DFT results

| Crystal | Space group | Case | Method | Result |
|---|---|---|---|---|
| Cu2LaP2 | - | (10-11)-oriented film, about 12 Å thick (on the ordered crystal's own axes), with Gd for the outermost La | HSE06 | density of states within about 0.2 eV of the Fermi level 0.391 states/eV per atom; spin polarisation near the Fermi level -0.53 %; largest spin moment on one atom 7.075 μB |
| GaLi3Cs2O4 | Ibam, #72 | Ni dopant on a Li site (site 2 of 2), 1 in 12 | GW (G₀W₀@HSE06) | theoretical widest gap near the Fermi level 2.947 eV; theoretical gap between filled and empty levels 2.947 eV |